DFT results

* the reaction RhCl(CO)* → RhCl* + CO* on Rh(111) precovered with 3.0 Cl per nm², 1.01 nm² cell: rev-vdW-DF2 (remark: the saddle has no imaginary mode on a rigid slab) length of the breaking Rh-O bond in the transition state 2.99 Å, net Bader charge of the adsorbate at the transition state -0.48 e, change in forward activation energy on including zero-point energy -0.02 eV